{"formula": "α-cristobalite SiO₂(101) slab bearing 4.9 single silanols (≡Si-OH) per square nanometer of surface", "case": "band of the bend of CH bonded to two C and Ru (mixed with the wag of CH2 bonded to two C; the 2nd highest in wavenumber of 8 such; one mode per cell) at the reacting site after the step Ru(chd)(CO)3 → Ru(chd)(CO)2* + CO (chd = 1,3-cyclohexadiene), 1.6 nm² cell", "xc": "GGA-PBEsol", "remark": "such values missed their lab check in r2SCAN+rVV10; the product may have lower forms", "harm. freq. [1/cm]": 1302}